Computed values

transition-state theory on ωB97M-V//r2SCAN+rVV10 predicts that bis(ethylcyclopentadienyl)ruthenium adsorbed on a full inhibitor layer of (dimethylamino)dimethyl(octyl)silane (bound by SiMe2(nOct)(NMe2) + H* → SiC10H23* + C2H7N; 2.8 per nm²) on amorphous SiO2 with 4.1 OH per nm² (1.45 nm² cell) (remark: not checked against measurements; one patch of a glass that a learned potential made; the slab has a lower form; with estimated vibrations) has an Arrhenius parameter Ea of molecular desorption at 250 °C of 1.15 eV, a log10(k_des/s⁻¹) for molecular desorption at 150 °C of 4.5, a log10(k_des/s⁻¹) for molecular desorption at 250 °C of 7.2 and a log10(k_des/s⁻¹) for molecular desorption at 350 °C of 8.9. transition-state theory on r2SCAN+rVV10 gives bis(ethylcyclopentadienyl)ruthenium adsorbed on a full inhibitor layer of aniline (bound by aniline → aniline*; 1.3 per nm²) on bare Ir(111) (1.59 nm² cell) (remark: not checked against measurements; with estimated vibrations) an Arrhenius parameter Ea of molecular desorption at 250 °C of 1.26 eV, a log10 of the desorption prefactor of the molecularly adsorbed species in s⁻¹ at 250 °C of 18.2, a log10(k_des/s⁻¹) for molecular desorption at 150 °C of 3.2, a log10(k_des/s⁻¹) for molecular desorption at 250 °C of 6.1 and a log10(k_des/s⁻¹) for molecular desorption at 350 °C of 8.0. transition-state theory on HSE06-D3(BJ)//r2SCAN+rVV10 predicts that bis(cyclopentadienyl)ruthenium adsorbed on Si(100)-(2×1) with one Si–OH and one Si–H per dimer and all Si–OH sites along the same edge of the row (slab cell with a surface area of 1.18 nm²) (remark: not checked against measurements) has an Arrhenius parameter Ea of molecular desorption at 250 °C of 0.75 eV, a log10(k_des/s⁻¹) for molecular desorption at 150 °C of 7.6, a log10(k_des/s⁻¹) for molecular desorption at 250 °C of 9.3, a log10(k_des/s⁻¹) for molecular desorption at 350 °C of 10.5 and a log10(k_des/s⁻¹) for molecular desorption at 450 °C of 11.3. transition-state theory on r2SCAN+rVV10 gives MoF6 adsorbed on a full inhibitor layer of aniline (bound by aniline → C6H6N* + ½ H2; 2.7 per nm²), less one molecule per cell, on bare W(110) (1.48 nm² cell) (remark: not checked against measurements; with estimated vibrations) an Arrhenius parameter Ea of molecular desorption at 400 °C of 4.74 eV, a log10 of the desorption prefactor of the molecularly adsorbed species in s⁻¹ at 400 °C of 16.6, a log10(k_des/s⁻¹) for molecular desorption at 250 °C of -29.1, a log10(k_des/s⁻¹) for molecular desorption at 400 °C of -18.9 and a log10(k_des/s⁻¹) for molecular desorption at 550 °C of -12.5. transition-state theory on r2SCAN+rVV10 gives tris(tert-butoxy)(hydroxy)silane adsorbed on clean copper (111) surface (slab cell with a surface area of 1.48 nm²) an Arrhenius parameter Ea of molecular desorption at 250 °C of 1.25 eV, a log10 of the desorption prefactor of the molecularly adsorbed species in s⁻¹ at 250 °C of 18.3, a log10(k_des/s⁻¹) for molecular desorption at 150 °C of 3.4, a log10(k_des/s⁻¹) for molecular desorption at 250 °C of 6.3, a log10(k_des/s⁻¹) for molecular desorption at 350 °C of 8.2 and a log10(k_des/s⁻¹) for molecular desorption at 450 °C of 9.6. transition-state theory on rev-vdW-DF2//r2SCAN+rVV10 gives Si(NCO)4 adsorbed on clean ruthenium (0001) surface (slab cell with a surface area of 1.01 nm²) (remark: this method missed its lab check on desorption) an Arrhenius parameter Ea of molecular desorption at 250 °C of 2.41 eV, a log10(k_des/s⁻¹) for molecular desorption at 150 °C of -5.8, a log10(k_des/s⁻¹) for molecular desorption at 250 °C of -0.3, a log10(k_des/s⁻¹) for molecular desorption at 350 °C of 3.4 and a log10(k_des/s⁻¹) for molecular desorption at 450 °C of 6.1. transition-state theory on rev-vdW-DF2//r2SCAN+rVV10 gives MoO2Cl2 adsorbed on a full inhibitor layer of butanoic acid (bound by nPrCOOH → C4H7O2* + ½ H2; 5.6 per nm²) on bare TiN(100) (1.78 nm² cell) (remark: not checked against measurements; the adsorbed precursor is ionized, so this holds only at about one per cell; with estimated vibrations) an Arrhenius parameter Ea of molecular desorption at 400 °C of 0.46 eV, a log10(k_des/s⁻¹) for molecular desorption at 250 °C of 12.0 and a log10(k_des/s⁻¹) for molecular desorption at 400 °C of 13.0. transition-state theory on ωB97M-V//r2SCAN+rVV10 gives bis(ethylcyclopentadienyl)ruthenium adsorbed on a full inhibitor layer of aniline (bound by aniline + OH* → C6H6N* + H2O; 3.3 per nm²), less one molecule per cell, on hydroxylated h-La2O3(0001) with 10.0 OH nm⁻² (slab cell with a surface area of 1.20 nm²) (remark: not checked against measurements; the slab has a lower form; the surface has many forms, and lower ones may exist; with estimated vibrations) an Arrhenius parameter Ea of molecular desorption at 250 °C of 1.03 eV, a log10(k_des/s⁻¹) for molecular desorption at 150 °C of 5.9, a log10(k_des/s⁻¹) for molecular desorption at 250 °C of 8.3 and a log10(k_des/s⁻¹) for molecular desorption at 350 °C of 9.9. transition-state theory on HSE06-D3(BJ)//r2SCAN+rVV10 predicts that tetrakis(dimethylamido)hafnium adsorbed on a full inhibitor layer of phenol (bound by phenol → C6H5O* + H*; 1.7 per nm²), less one molecule per cell, on amorphous Si3N4 with 4.3 NH2 and 4.3 NH per nm² (1.16 nm² cell) (remark: not checked against measurements; one patch of a glass that a learned potential made; the slab has a lower form; with estimated vibrations) has an Arrhenius parameter Ea of molecular desorption at 250 °C of 1.22 eV, a log10(k_des/s⁻¹) for molecular desorption at 150 °C of 8.4, a log10(k_des/s⁻¹) for molecular desorption at 250 °C of 11.2 and a log10(k_des/s⁻¹) for molecular desorption at 350 °C of 13.1. transition-state theory on rev-vdW-DF2//r2SCAN+rVV10 predicts that H2 adsorbed on Cu2O(100) with 5.6 bridging OH per nm² (a model of copper's native oxide), carrying the product of Mo(cht)(CO)3 → Mo(cht)(CO)2* + CO (slab cell with a surface area of 1.43 nm²) (remark: not checked against measurements; the reference surface relaxed to a lower form) has an Arrhenius parameter Ea of molecular desorption at 250 °C of 0.00 eV, a log10(k_des/s⁻¹) for molecular desorption at 150 °C of 12.6, a log10(k_des/s⁻¹) for molecular desorption at 250 °C of 12.6, a log10(k_des/s⁻¹) for molecular desorption at 350 °C of 12.6 and a log10(k_des/s⁻¹) for molecular desorption at 450 °C of 12.6. transition-state theory on rev-vdW-DF2//r2SCAN+rVV10 gives MoO2Cl2 adsorbed on a full inhibitor layer of aniline (bound by aniline → C6H6N* + ½ H2; 3.9 per nm²) on bare cubic-phase TaN(100) with a distortion (slab cell with a surface area of 1.54 nm²) (remark: not checked against measurements; its electronic state is in doubt; the adsorbed precursor is ionized, so this holds only at about one per cell; the ideal slab's distortion is peculiar to this cell; with estimated vibrations) an Arrhenius parameter Ea of molecular desorption at 400 °C of 0.98 eV, a log10(k_des/s⁻¹) for molecular desorption at 250 °C of 6.9, a log10(k_des/s⁻¹) for molecular desorption at 400 °C of 9.1 and a log10(k_des/s⁻¹) for molecular desorption at 550 °C of 10.4. transition-state theory on rev-vdW-DF2//r2SCAN+rVV10 gives H2 adsorbed on amorphous Ta2O5 with 4.7 OH per nm², carrying the product of O-H* + MoO2Br2 → O-MoO2Br* + HBr (1.27 nm² cell) (remark: not checked against measurements; one patch of a glass that a learned potential made; the precursor's own reaction is doubtful; the reference surface relaxed to a lower form; the slab has a lower form) an Arrhenius parameter Ea of molecular desorption at 250 °C of 0.01 eV, a log10(k_des/s⁻¹) for molecular desorption at 150 °C of 12.3, a log10(k_des/s⁻¹) for molecular desorption at 250 °C of 12.4, a log10(k_des/s⁻¹) for molecular desorption at 350 °C of 12.4 and a log10(k_des/s⁻¹) for molecular desorption at 450 °C of 12.3.